Task: estimate the G₀W₀@r2SCAN result for Bi2O3 in P-421c (start: r²SCAN).
Answer: least direct gap by G0W0 from r2SCAN 2.72 eV and excess of the least direct gap over the band gap by G0W0 from r2SCAN 0.02 eV
When it is measured, the band gap is 2.58 eV (β, tetragonal).

Q: What does r2SCAN+rVV10 give for ZnPrLi4Sb3 in R3m, No. 160?
A: The volume is 22 Å³/atom.